Computed values

TaWSSe3 (P3m1), Ga substituting for W (next to 6 Se), 1 in 6 by rVV10 => ΔE_sub 3.10 eV
Mg14MnBi (P-6m2), Cd substituting for Mg (next to 2 Bi and 10 Mg), 1 in 42 by SevenNet-l3i5 (machine-learned potential) => ΔE_sub -0.10 eV
AgMnSe₂ (P3̄m1), neutral Mn_Ag center, 36 atoms per supercell, pure elements as reference by r²SCAN+rVV10 => defect formation energy -1.39 eV
BaSrZn₂SiSn (P3m1) by optPBE-vdW => density of states within about 0.2 eV of the Fermi energy 0.277 states/eV per atom
ZrTa3Nb4 (P4/mmm), Ti substituting for Zr, 1 in 4 by PBEsol => density of states within about 0.4 eV of the Fermi energy 1.461 states/eV per atom
ordered BaSe₀.₇₅Te₀.₂₅ (I4/mmm) by vdW-DF-C09 => calculated VBM–CBM gap 2.09 eV
YWB4 (Pbam) by N12-SX (remark: doubtful: the k-points may have missed a band edge, or a crossing of bands) => calculated VBM–CBM gap 0.52 eV
NaLiBe₂P₂ (P3̄m1), Au_Be center, on 1 of 8 sublattice sites by r2SCAN (remark: doubtful) => ΔE_sub 1.37 eV
LiN₃ (lithium azide) (C2/m) by PBEsol => volume per atom 10.6 Å³/atom
In₈PAs₃Sb₄ (Pm), neutral v_Sb center (site 4 of 4), 32 atoms per supercell, pure elements as reference by PBEsol => defect formation energy 2.11 eV
Y₂CoAl (P4/mmm) by r²SCAN-L => magnetic moment per atom 0.20 μB/atom
La₂Au₄AgGa₃ (C222) by HSE06 => density of states within about 0.4 eV of the Fermi energy 0.472 states/eV per atom